Computed values

tetragonal NaHgSbSe4 (space group I-4), using the NaHgSbS4 cell parameters by r2SCAN (remark: without LO-TO splitting) → ω_max(Γ) 261 cm-1
orthorhombic SrCa2Ga4 (space group Immm) by PBEsol → bulk modulus K 43 GPa
tetragonal RuSi (space group P4/nmm) by TM → mean atomic volume 13.0 Å3/atom
orthorhombic Ga2O3 (space group Pnma) by PBEsol (remark: doubtful: the cells may differ in a second way, such as a distortion that only some of them made, so their differences needn't come from the stated change) → direction-averaged optical dielectric constant 3.836; vs expt.: Ga2O3 (β, C2/m): electronic permittivity = 3.57
cubic Na2AuBr (space group Fm-3m) by HSEsol → calculated smallest valence-to-conduction band gap at the same k-point 1.542 eV, hole effective mass (harmonic mean over directions) 0.315 m_0
tetragonal ZrRuAg2 (space group P4/mmm) by PBEsol → bulk modulus K 167 GPa
monoclinic CaScCuTe3 (space group P2_1/m) by HSE06 → calculated smallest valence-to-conduction band gap at the same k-point 0.948 eV
ScInZnSe3 (space group Cmcm), +2% biaxial strain in the (010) plane by r2SCANh → calculated smallest valence-to-conduction band gap at the same k-point 2.006 eV, E(ε) − E(0) 5.291 meV/atom, average in-plane stress (tensile positive) 1.658 GPa
tetragonal LaLuCu2O2Se2 (space group P4mm), biaxial ε∥ = +2%, (100) plane by r2SCAN (remark: without LO-TO splitting) → ω_max(Γ) 490 cm-1
tetragonal SrMn2Bi2 (space group I4/mmm), 0.5 GPa by MS-PBEl → largest atomic spin magnetic moment 4.112 μ_B
Li2LaInO4 (space group I-42m) by GAM → average electron effective mass 0.60 m_0
cubic Ba2TiTaO6 (space group Fm-3m) by r2SCAN+rVV10 → mean atomic volume 13.2 Å3/atom
tetragonal ordered GaP0.5As0.25Sb0.25 (space group P-4m2) by r2SCAN → mean atomic volume 22.8 Å3/atom
tetragonal Zn5Ag (space group P4/mmm) by PBEsol → mean atomic volume 14.5 Å3/atom
monoclinic Cd5HgO6 (space group C2/m) by r2SCAN → E_form -1.08 eV per atom
trigonal AlBP2 (space group P3m1), +0.5% uniaxial strain parallel to [1-100] by r2SCAN → E(ε) − E(0) 0.226 meV/atom, longitudinal stress in uniaxial tension (+) or compression (−) 0.950 GPa
monoclinic PdSnSe4 (space group C2/m) by RPA@r2SCAN → E_form -0.36 eV per atom
tetragonal CsMg4PAs2 (space group P4/mmm), +2% biaxial strain parallel to (100), zero out-of-plane strain by vdW-DF3-opt1 (remark: without LO-TO splitting) → ω_max(Γ) 313 cm-1
tetragonal Hf4CuGa (space group I422), using the Ta4CuGa cell parameters by MS2 → calculated E_gap 0.00 eV
trigonal CdZn2S3 (space group P31m) by r2SCAN → unit cell dimension a 6.787 angstrom, c 6.437 angstrom, crystallographic density Dx 4.389 g/cm3, average nearest-neighbor distance ⟨dNN⟩ 2.362 angstrom
tetragonal AuCuHgSnS4 (space group I-4) by HISS+SOC → calculated smallest valence-to-conduction band gap at the same k-point 0.864 eV, hole effective mass (harmonic mean over directions) 0.320 m_0
tetragonal TiSiO4 (space group I-4m2) by PBEsol → min. optical phonon freq. at Γ (imag. as negative) 248.1 cm-1, direction-averaged optical dielectric constant 5.022, zero-frequency electronic refractive index (directional average) 2.241, optical anisotropy Δn (ne − no) 0.067
orthorhombic ordered ScHf0.5Zr0.5Ti2Sb2 (space group Amm2) by r2SCAN+SOC → calculated E_gap 0.00 eV
orthorhombic CsRbCaFI3 (space group Imm2) by LDA → E_form -2.31 eV per atom
orthorhombic CaSnSSe (space group Pmm2) by HSE06 → calculated smallest valence-to-conduction band gap at the same k-point 0.403 eV
tetragonal GeSi2 (space group I-4m2), biaxial ε∥ = -1%, (001) plane by PET-MAD-S 1.6 (machine-learned potential) → directionally averaged lattice thermal conductivity κL at 300 K 79.46 W/m-K, lattice thermal conductivity κ⊥ (normal to c) at 300 K 87.08 W/m-K, direction-averaged lattice contribution to the thermal conductivity at 300 K with every element isotopically pure 90.39 W/m-K
orthorhombic LaYO3 (space group Pnma), at 3 GPa by PBEsol → min. optical phonon freq. at Γ (imag. as negative) 65.25 cm-1, direction-averaged optical dielectric constant 4.672, zero-frequency electronic refractive index (directional average) 2.162
trigonal YScAlN3 (space group P3m1) by PBEsol → min. optical phonon freq. at Γ (imag. as negative) 146.6 cm-1, directionally averaged lattice thermal conductivity κL at 300 K 8.325 W/m-K, lattice thermal conductivity κ⊥ (normal to c) at 300 K 8.650 W/m-K, κL along the c axis at 300 K 7.675 W/m-K, direction-averaged lattice contribution to the thermal conductivity at 300 K with every element isotopically pure 8.326 W/m-K
hexagonal Zr4C2SbS (space group P-6m2) by PBEsol → bulk modulus K 162 GPa
trigonal CsIrSe2 (space group P-3m1) by RS-DDH → calculated E_gap 1.83 eV
tetragonal BeCd4Se5 (space group I-4) by r2SCAN → total (electronic + ionic) dielectric constant 10.0
trigonal Mg2Ga2S2Se3 (space group P-3m1) by LDA (remark: without LO-TO splitting) → ω_max(Γ) 455 cm-1